* Ti₅CN₄ (space group Immm), (010) facet, slab thickness = 6.4 Å: DFT-PBE surface energy σ 1.29 J/m^2
* Hg₃O₂Cl₂ (space group P2₁/c), (001) facet, slab thickness = 9.6 Å: PBE+D3 (remark: doubtful: it includes the strain energy of another functional's geometry) surface energy σ 0.37 J/m^2
* ordered Cd₀.₅Hg₀.₅S (space group R3m), (11-20) facet, slab thickness = 4.2 Å: r2SCAN+SOC (remark: doubtful: it includes the strain energy of another functional's geometry) surface energy σ 0.28 J/m^2
* TaPbSe2 (space group P-6m2), (11-20) surface, 6.8 Å film: DFT-PBE (remark: doubtful: it includes the strain energy of another functional's geometry) surface energy σ 0.83 J/m^2
* quartz (SiO₂) (space group P3₂21), (0001) facet, slab thickness = 5.5 Å: non-SCC DFTB (tight binding) surface energy σ 1.60 J/m^2 [measured: SiO2 (quartz, P3121): mean surface energy = 0.78 J/m² (powder)]
* NbCo₃ (space group P6₃/mmc), (0001) facet, slab thickness = 6.2 Å: DFT-PBEsol (remark: doubtful: it includes the strain energy of another functional's geometry) surface energy σ 3.01 J/m^2
* ordered PdGe₀.₅Si₀.₅ (space group Pmn2₁), (100) facet, slab thickness = 8.7 Å: DFT-PBEsol (remark: doubtful: it includes the strain energy of another functional's geometry) surface energy σ 1.39 J/m^2
* alpha-LaC₂, (001) facet, slab thickness = 13.1 Å: DFT (LDA) surface energy σ 1.04 J/m^2
* ordered CuIn₀.₅Al₁.₅ (space group Fmm2), (110) facet, slab thickness = 8.6 Å: DFT-PBE (remark: doubtful: it includes the strain energy of another functional's geometry) surface energy σ 0.96 J/m^2
* Pt2Mo-type VNi2 (space group Immm), (001) surface, 15.0 Å film: PET-MAD-S 1.6 (machine-learned potential) surface energy σ 2.83 J/m^2
* ZrRuN₂ (space group R-3m), (11-20) facet, slab thickness = 9.9 Å: DFT-PBE surface energy σ 2.67 J/m^2
* MoSi2-type Ti₂Pd, (110) facet, slab thickness = 8.8 Å: PET-OMAD-S (machine-learned potential) surface energy σ 1.92 J/m^2
* Zn5S4Se (space group Imm2), (100) surface, 3.8 Å film: DFT (LDA) (remark: doubtful: it includes the strain energy of another functional's geometry) surface energy σ 0.51 J/m^2
* CrNbC₂ (space group P-6m2), (11-20) facet, slab thickness = 7.3 Å: DFT-r2SCAN (remark: doubtful: it includes the strain energy of another functional's geometry) surface energy σ 2.75 J/m^2
* Li₂AgSn₂ (space group I4₁/amd), (001) facet, slab thickness = 14.9 Å: PBE+D3(BJ) (remark: doubtful: it includes the strain energy of another functional's geometry) surface energy σ 1.29 J/m^2
* Zn₃S₂Se (space group P3m1), (11-20) facet, slab thickness = 5.8 Å: PBE+D3(BJ) (remark: doubtful: it includes the strain energy of another functional's geometry) surface energy σ 0.65 J/m^2